According to r2SCAN+rVV10 on rev-vdW-DF2 geometries, an ordered monolayer of the thiol C8H18S (R-SH → RS* + ½ H2, R = octyl) on bare Cu(100) (3.94 molecules per nm², 1 per cell) (remark: this kind of calculation missed its lab check; without the metal adatoms that real thiolates bind; such changes were mostly too negative) has a work function difference (coated minus uncoated) of -1.58 eV.

At the DD-r2SCAN level, Ti_Al in wurtzite AlN (lowest formation energy configuration for each q) (remark: not checked against measurements) shows a relaxation volume of the defect with charge 0 of 5.0 Å³, a dE_f/dε for biaxial strain in the (001) plane, tension positive, q = 0 of -153 meV/%, a dE_f/dε for uniaxial stress ∥ [100] (ε > 0 in tension, q = 0, min. over orientations) of -61 meV/% and a strain derivative of the defect formation energy for uniaxial stress along [100] (tensile strain positive), charge state 0, maximum over defect orientations of -43 meV/%.

According to rev-vdW-DF2, a substitutional platinum impurity on a host site 4.6 Å below the stepped (211) face of iridium (remark: this method missed its lab check on pure metals) has a substitution energy of Pt for Ir relative to bulk Pt and bulk Ir of 0.26 eV.

According to hybrid DFT (HSE06), an O vacancy near where Al2O3 meets the (0001) face of 4H-SiC (depth 5.3 Å in a-Al2O3 from interface 2 with the C face (000-1) of 4H-SiC, site with 3 Al neighbours) (remark: one site in one model; shallow levels aren't counted; a lower structure may be missing) has a stable charge state at the VBM of 4H-SiC of 2 e and an equilibrium charge state at EF = EC in 4H-SiC of 0.00 e.